Computed values

Q: What does r2SCAN give for CsCuFe2Se3S (Imm2)?
A: The D_calc is 4.96 g/cm3, the decomposition energy ΔEd (compound minus competing phases) is 77 meV per atom and the cohesive energy is 3.70 eV/atom.

Task: estimate the r2SCAN result for Hf2V3FeC2 (P4mm).
Answer: D_calc 9.23 g/cm3, decomposition energy ΔEd (compound minus competing phases) 104 meV per atom, cohesive energy 6.31 eV/atom and DOS at EF 0.44 per eV per atom

Q: What does r2SCAN give for CsGeI3 (011) (P2_12_12_1) (remark: perhaps lowered by a distortion)?
A: The γ_surf is 0.17 J m⁻².

Q: What does r2SCAN give for the (331) surface of LiNbRu2 (Fm-3m)?
A: The work function is 3.96 eV.